Calculated properties

| Formula | Case | Functional | Remark | Result |
|---|---|---|---|---|
| amorphous In-Zn oxide (In:Zn = 1:2) | Zn atom (neighbours O at 1.88, 1.92, 2.03 and 2.06 Å; nearest metal Zn at 2.82 Å; 2.57 Å from the defect) at interstitial H (charge +1; as a hydroxyl; nearest metals Zn at 2.3 Å, Zn at 2.4 Å, In at 2.5 Å, Zn at 2.5 Å and Zn at 2.6 Å) | HSE06 on r2SCAN geometries | such values missed their lab check; a learned potential made the glass | C_Q(⁶⁷Zn) -29.2 MHz; asymmetry ηQ of the quadrupole coupling tensor 0.26 |
| a-InZnO (In:Zn = 1:1) | Zn atom (neighbours O at 1.88, 1.90 and 2.03 Å; H at 1.65 Å; nearest metal Zn at 2.90 Å; 1.65 Å from the defect) at an O vacancy holding one H (charge +1; as H on metal; the missing O was bonded to 1 In and 2 Zn; nearest metals Zn at 1.8 Å, In at 2.1 Å, Zn at 2.4 Å, Zn at 3.4 Å and Zn at 3.5 Å) | HSE06 on r2SCAN geometries | such values missed their lab check; a learned potential made the glass; the structure isn't a minimum in HSE06 | C_Q(⁶⁷Zn) -21.8 MHz; asymmetry ηQ of the quadrupole coupling tensor 0.78 |
| amorphous InGaZnO_x (In/Ga/Zn molar ratio 2/1/3) | Zn atom (bonded to 4 O; 2.98 Å from the defect) at interstitial H (charge -1; as a hydroxyl; nearest metals Zn at 2.5 Å, Ga at 2.7 Å, Zn at 2.7 Å, In at 2.9 Å and In at 2.9 Å) | HSE06 on r2SCAN geometries | such values missed their lab check; a learned potential made the glass; it may ionize in a larger cell; metals trap two of the electrons, and in HSE06 such forms are almost never as stable as charge +1; includes a lasting rearrangement of the glass | C_Q(⁶⁷Zn) 33.8 MHz |
| amorphous In-Ga-Zn oxide (In:Ga:Zn = 3:1:2) | Zn atom (bonded to 4 O; 3.74 Å from the defect) at interstitial H (charge -1; as a hydroxyl; nearest metals Ga at 2.3 Å, Zn at 2.5 Å, In at 2.6 Å, In at 2.8 Å and Zn at 2.8 Å) | LAK on r2SCAN geometries | such values missed their lab check; a learned potential made the glass; it may ionize in a larger cell; metals trap two of the electrons, and in HSE06 such forms are almost never as stable as charge +1; the sign means little, as η is near 1 | C_Q(⁶⁷Zn) 22.6 MHz |
| amorphous InGaZnO_x (In/Ga/Zn molar ratio 1/3/6) | Zn atom (bonded to 5 O at 1.96 to 2.33 Å), quenched sample no. 5, free of defects | r2SCAN with semicore states | such values missed their lab check; a learned potential made the glass | C_Q(⁶⁷Zn) 12.3 MHz |
| amorphous InGaZnO_x (In/Ga/Zn molar ratio 1/1/2) | Zn atom (bonded to 4 O; 2.95 Å from the defect) at an O vacancy (charge +2; the missing O was bonded to 2 In and 2 Zn; nearest metals Zn at 2.3 Å, In at 2.3 Å, In at 2.4 Å, Zn at 2.9 Å and Zn at 3.2 Å) | LAK on r2SCAN geometries | such values missed their lab check; a learned potential made the glass; includes a lasting rearrangement of the glass | C_Q(⁶⁷Zn) -31.4 MHz |
| a-InZnO (In:Zn = 1:3) | Zn atom (bonded to 4 O at 1.93 to 2.02 Å), quenched sample no. 6, free of defects | r2SCAN with semicore states | such values missed their lab check; a learned potential made the glass | C_Q(⁶⁷Zn) 13.8 MHz |
| a-GaZnO (Ga:Zn = 1:5) | Zn atom (bonded to 4 O; 3.66 Å from the defect) at an O vacancy holding one H (charge +1; as H on metal; the missing O was bonded to 1 Ga and 3 Zn; nearest metals Zn at 1.9 Å, Ga at 2.0 Å, Zn at 2.0 Å, Zn at 2.4 Å and Zn at 3.1 Å) | LAK on r2SCAN geometries | such values missed their lab check; a learned potential made the glass | C_Q(⁶⁷Zn) 24.7 MHz |
| amorphous InGaZnO_x (In/Ga/Zn molar ratio 2/3/1) | Zn atom (bonded to 5 O; 3.76 Å from the defect) at an O vacancy (charge +2; the missing O was bonded to 2 In, 1 Ga and 1 Zn; nearest metals In at 2.3 Å, In at 2.6 Å, Zn at 2.7 Å, Ga at 2.7 Å and In at 3.4 Å) | r2SCAN meta-GGA | such values missed their lab check; a learned potential made the glass | C_Q(⁶⁷Zn) 27.0 MHz; asymmetry ηQ of the quadrupole coupling tensor 0.87 |
| amorphous InGaZnO_x (In/Ga/Zn molar ratio 5/1/6) | Zn atom (bonded to 4 O; 3.78 Å from the defect) at an O vacancy (charge +2; the missing O was bonded to 2 In and 1 Ga; nearest metals Ga at 1.8 Å, In at 2.4 Å, In at 2.6 Å, Zn at 3.2 Å and In at 3.5 Å) | r2SCAN meta-GGA | such values missed their lab check; a learned potential made the glass | C_Q(⁶⁷Zn) -18.9 MHz; asymmetry ηQ of the quadrupole coupling tensor 0.69 |
| amorphous Ga-Zn oxide (Ga:Zn = 2:1) | Zn atom (bonded to 4 O; 3.41 Å from the defect) at an O vacancy (charge +2; the missing O was bonded to 2 Ga and 1 Zn; nearest metals Ga at 2.3 Å, Ga at 2.5 Å, Ga at 2.6 Å, Zn at 3.1 Å and Ga at 3.4 Å) | HSE06 on r2SCAN geometries | such values missed their lab check; a learned potential made the glass | C_Q(⁶⁷Zn) 10.5 MHz |
| a-GaZnO (Ga:Zn = 1:2) | Zn atom (bonded to 4 O; 3.65 Å from the defect) at an O vacancy (charge +2; the missing O was bonded to 4 Zn; nearest metals Zn at 2.2 Å, Zn at 2.6 Å, Zn at 2.8 Å, Ga at 3.1 Å and Zn at 3.3 Å) | r2SCAN meta-GGA | such values missed their lab check; a learned potential made the glass; includes a lasting rearrangement of the glass | C_Q(⁶⁷Zn) 25.2 MHz; asymmetry ηQ of the quadrupole coupling tensor 0.38 |
| amorphous InGaZnO_x (In/Ga/Zn molar ratio 1/3/2) | Zn atom (bonded to 2 O and 1 H; to 3 O without the defect; 1.51 Å from the defect) at an O vacancy with one H 2.1 Å away (charge -1; as H on metal; the missing O was bonded to 1 In, 1 Ga and 1 Zn; the metals nearest to the vacant site are Zn at 1.5 Å, Ga at 1.6 Å, In at 2.4 Å, Ga at 3.1 Å and Zn at 3.3 Å) | LAK on r2SCAN geometries | such values missed their lab check; a learned potential made the glass; the structure isn't a minimum in HSE06; metals trap two of the electrons, and in HSE06 such forms are almost never as stable as charge +1; the sign means little, as η is near 1 | C_Q(⁶⁷Zn) -17.6 MHz |
| a-InGaZnO₄ | Zn atom (bonded to 4 O; 3.24 Å from the defect) at an O vacancy with one H 3.4 Å away (charge -1; as H on metal; the missing O was bonded to 3 In and 1 Ga; the metals nearest to the vacant site are Ga at 1.5 Å, Zn at 1.9 Å, Ga at 2.2 Å, Zn at 3.2 Å and Ga at 3.3 Å) | LAK on r2SCAN geometries | such values missed their lab check; a learned potential made the glass; metals trap two of the electrons, and in HSE06 such forms are almost never as stable as charge +1 | C_Q(⁶⁷Zn) 31.2 MHz |
| a-InZnO (In:Zn = 1:5) | Zn atom (bonded to 4 O; 3.48 Å from the defect) at an O vacancy (charge 0; the missing O was bonded to 4 Zn; nearest metals Zn at 1.7 Å, Zn at 1.8 Å, Zn at 1.9 Å, Zn at 2.1 Å and Zn at 3.2 Å) | HSE06 on r2SCAN geometries | such values missed their lab check; a learned potential made the glass; it may ionize in a larger cell | C_Q(⁶⁷Zn) -16.5 MHz |
| a-GaZnO (Ga:Zn = 1:1) | Zn atom (bonded to 4 O at 1.93 to 2.05 Å), quenched sample no. 6, free of defects | LAK on r2SCAN geometries | such values missed their lab check; a learned potential made the glass | C_Q(⁶⁷Zn) 19.2 MHz |
| amorphous InGaZnO_x (In/Ga/Zn molar ratio 2/1/2) | Zn atom (bonded to 5 O; 3.69 Å from the defect) at an O vacancy (charge 0; the missing O was bonded to 1 Ga and 3 Zn; nearest metals Zn at 1.2 Å, Ga at 1.9 Å, Zn at 2.3 Å, Zn at 2.6 Å and Zn at 3.6 Å) | HSE06 on r2SCAN geometries | such values missed their lab check; a learned potential made the glass | C_Q(⁶⁷Zn) 4.2 MHz |
| amorphous InGaZnO_x (In/Ga/Zn molar ratio 1/1/4) | Zn atom (bonded to 4 O at 1.86 to 2.07 Å), quenched sample no. 6, free of defects | LAK on r2SCAN geometries | such values missed their lab check; a learned potential made the glass | C_Q(⁶⁷Zn) 24.5 MHz |
| a-InZnO (In:Zn = 2:1) | Zn atom (bonded to 4 O; 3.81 Å from the defect) at interstitial H (charge -1; as H on metal; nearest metals In at 1.8 Å, In at 1.9 Å, In at 3.0 Å, In at 3.4 Å and Zn at 3.7 Å) | LAK on r2SCAN geometries | such values missed their lab check; a learned potential made the glass; usually not the lowest form at this charge; includes a lasting rearrangement of the glass | C_Q(⁶⁷Zn) 14.1 MHz |
| amorphous Ga-Zn oxide (Ga:Zn = 5:1) | Zn atom (bonded to 3 O and 1 H; to 4 O without the defect; 1.73 Å from the defect) at an O vacancy holding two H (charge 0; as two H on metals; the missing O was bonded to 2 Ga and 1 Zn; nearest metals Ga at 1.7 Å, Ga at 1.9 Å, Zn at 2.0 Å, Ga at 3.0 Å and Ga at 3.2 Å) | r2SCAN meta-GGA | such values missed their lab check; a learned potential made the glass | C_Q(⁶⁷Zn) 24.4 MHz; asymmetry ηQ of the quadrupole coupling tensor 0.59 |
| amorphous InGaZnO_x (In/Ga/Zn molar ratio 5/1/3) | Zn atom (bonded to 4 O at 1.90 to 2.00 Å), quenched sample no. 6, free of defects | LAK on r2SCAN geometries | such values missed their lab check; a learned potential made the glass | C_Q(⁶⁷Zn) -19.5 MHz |